Simulation summary

With r²SCAN, we obtain for HfO₂:Y (12.5 cat%) in the monoclinic P21/c phase with compensating V_O on 3.12% of sites (clamped to the polar phase's (111) plane at +2% biaxial strain, in its own lowest orientation, one quasi-random Hf28Y4O62 cell) (remark: not checked against measurements) an energy relative to the polar Pca21 film of 6.2 meV per formula unit. Calculations on the reaction W* + 5 CO(g) → W(CO)5(g) at the added W atom (originally bonded to 4 W) on W(110) with one atom added on the surface (1.77 nm² cell) with rev-vdW-DF2//r2SCAN+rVV10 (remark: not checked against measurements) yield an overall reaction energy per atom removed of -3.87 eV. With r2SCAN ΔSCF on r2SCAN+rVV10 geometries, we obtain for an F atom (bonded to Ta; F-Ta 1.88 Å; one of 4 alike) of intact adsorbed TaF5 on H-capped Si(111) with H bonded 1:1 to the top-layer Si atoms (coverage 0.87 per nm²) (remark: its lab check passed, but had no case like this) a core-level F 1s binding energy (from the vacuum level of the adsorbate-free surface, calibrated to one measured line) of 690.52 eV. Calculations on Ce_Hf in tetragonal HfSiO₄ (#141) with r²SCAN (remark: this charge state isn't settled) yield a distance from the Ce atom to its nearest neighbour, O (charge +1) of 2.20 Å and a displacement of the Ce atom from the lattice site (charge +1) of 0.04 Å. With r2SCAN+rVV10, we obtain for the removal of one surface atom as RhF3(g) on Rh(111) slab, initially bare, with F surface coverage of 4.0 atoms per square nanometre (0.75 nm² cell) (remark: not checked against measurements; an upper bound; its electronic state is in doubt; r2SCAN+rVV10's magnetism here may be an artefact) a removal energy (at the easiest site found, with any ligands taken from the surface) of 6.32 eV. With GGA-PBEsol, we obtain for adsorbed Re cluster of size n = 5 on Ag(111) (lowest form found, unreacted with the surface) (remark: the same calculation in r2SCAN+rVV10 missed its lab check; rests on an intact structure that is metastable against reacting with the surface) a binding energy per atom against isolated adatoms (positive if bound) of 3.33 eV, an energy to detach one atom as an isolated adatom of 4.38 eV, an energy per atom relative to the bulk metal of 2.98 eV, a binding energy per atom against free atoms (positive if bound) of 5.80 eV and an energy to split into adsorbed clusters of 3 and 2 atoms of 5.14 eV. With PBEsol + non-self-consistent spin-orbit coupling on rescaled r2SCAN geometries, we obtain for a free-standing 0.93 nm diameter [100] nanowire of Mo2N (I41/amd) (24 atoms per repeat, as Mo16N8, 300 K, current along the wire) (remark: not checked against measurements) a ballistic conductance of 5.05 G₀, a ballistic conductance per cross-sectional area of 0.587 ×10¹⁵ S/m², a ratio to the bulk's ballistic conductance per area of 0.624 and a ratio to the bulk's conductivity (at the same constant relaxation time) of 0.487. Calculations on gaseous InClBr2 (name: dibromochloroindium) with binary-encounter-Bethe (BEB) theory on G0W0 levels//ωB97X-D3(BJ) (remark: this method missed its lab check) yield a peak total electron-impact ionization cross section of 15.3 Å². With r2SCAN on HSE06 geometries, we obtain for Fe on Al's site in wurtzite AlN (P63mc) (charge 0, spin 5/2, about C3v symmetry, nucleus: Al with 4 N at 1.88 to 1.90 Å, 3.12 Å from the atom with the most spin, mean of 9 alike) a quadrupole coupling eQVzz/h of ²⁷Al of 1.74 MHz and a net spin on the atom (in its Voronoi cell) of 0.011 electrons. Calculations on the aqueous cleavage of the Y-O bond of YCl2(H2O)-OY(OH)2(H2O) (a cluster model of Y2O3) by HCl (3 further explicit waters, etchant at 1 mol/L, its parts already together, a path on which the metal first binds the new group) with ωB97M-V/C-PCM//B3LYP-D4 (remark: this method missed its lab check; includes the metal's uptake of water; the metal may hold too few waters; forms with a further bridge, which can be much lower, were left out) yield a Gibbs energy of the intermediate relative to the separated reactants (with the bond whole and a new group other than water on the metal, 25 °C) of -214.1 kJ/mol, a Gibbs energy of the second transition state relative to the separated reactants (Y-O breaks, 25 °C) of -172.2 kJ/mol and a Gibbs energy of the product complex relative to the separated reactants (25 °C) of -166.9 kJ/mol. Calculations on the recoil ejection of HfCl from the surface of chlorinated monoclinic HfO2(-111), with 2.3 terminal Cl and 6.9 bridging Cl per nm² (kick along the outward normal to the group HfCl as a whole with ligands that it shared with its neighbours, which has 4 Hf-O, 2 Hf-Cl and 2 Cl-Hf bonds to the surface and whose Hf lies 2.16 Å below the highest atom, 1.31 nm² cell at 0 K, one trajectory after a recoil of 22.87 eV) with r2SCAN molecular dynamics (remark: may be off, as the trajectory didn't conserve energy well) yield a gain in potential energy (at 13.06 fs) of 1.94 eV, a gain in potential energy (at 23.65 fs) of 3.44 eV, a gain in potential energy (at 37.15 fs) of 3.76 eV, a gain in potential energy (at 51.36 fs) of 5.96 eV, a gain in potential energy (at 65.86 fs) of 8.75 eV and a gain in potential energy (at 85.14 fs) of 12.20 eV. With r2SCAN+rVV10, we obtain for one silicon atom on free-standing monolayer hexagonal BN with a four-atom pore made by removing one B and its three neighbours (remark: r2SCAN+rVV10 missed the one such barrier measured; bonds of the sheet break open; only between two bound sites, not for getting free; leaving the opening costs more) a barrier to pass through the sheet from where it lands of 1.52 eV. With r2SCAN+rVV10, we obtain for a surface Zn atom (bonded to 4 O; 2.6 Å below the adsorbate-free surface's top heavy atom) beside the adsorbed product of the step O-Si(OEt)3* + H2O → O-Si(OH)(OEt)2* + EtOH (earlier: Si(OEt)4 binds at O-H and loses OEt as EtOH) on amorphous InGaZnO₄ with a surface OH density of 6.9 nm⁻² (coverage 0.86 per nm²) (remark: one small patch, and a learned potential made the glass; the surface is metastable, as it has a lower form; the product may have lower forms) a shortest bond length Zn-O of 1.89 Å and a longest bond length Zn-O of 2.05 Å. With PBEsol on HSE06 geometries, we obtain for a Si dangling bond (backed by three O) with Al in place of the Si (charge 0; 3.2 Å into the amorphous SiO2 from the interface; nearest its centre are Al at 0.0 Å, O at 1.7 Å and O at 1.7 Å) in a stack of SiO₂/Si(001) (remark: atoms' shifts narrowly missed their lab check; one small model of the interface) an initial-state O 1s binding-energy shift caused by the defect (one atom 4.0 Å from the defect's centre, the lower in value of 2 sorts there) of -0.04 eV and an initial-state O 1s binding-energy shift caused by the defect (one atom 4.0 Å from the defect's centre, the higher in value of 2 sorts there) of 0.02 eV. With r2SCAN+rVV10, we obtain for the band of the umbrella of CH3 bonded to N (mixed with the antisymmetric deformation of CH3 bonded to N; one mode per cell) at the reacting site after the step SiMe3(NMe2) → SiMe3* + NMe2* on Ru(0001), with a quarter layer of O in hcp hollows (2×2) (1.0 nm² cell) (remark: not checked against measurements; the product may have lower forms) an infrared intensity (per cell, field normal to the surface) of 0.4 km/mol. Calculations on a-SiO₂ with one OH per six Si and one extra Ag atom (charge +1, mean over cells) with RPA on r2SCAN's orbitals (remark: not checked against measurements; the glass is a bond-switching model; from 1 of 3 cells) yield a change from r2SCAN in the barrier to migrate 10 Å from its lowest site of -0.06 eV.